Sn₄Se₅S₃ (space group Pm) | r2SCAN+D3(BJ) | mean bond length between the Sn site and its 6 nearest neighbours: 2.658 Å
SnSeO₅ (space group C2/c) | r2SCAN | mean bond length between the Sn site and its 6 nearest neighbours: 2.076 Å
Sn₄N₅ (space group C2/m) | r2SCAN | mean bond length between the Sn site and its 6 nearest neighbours: 2.270 Å
Sn4SSeTe2 (space group C2/m) | r2SCAN | mean bond length between the Sn site and its 6 nearest neighbours: 3.073 Å
SnPtS2Se2 (space group Pm) | rev-vdW-DF2 | mean bond length between the Sn site and its 6 nearest neighbours: 2.693 Å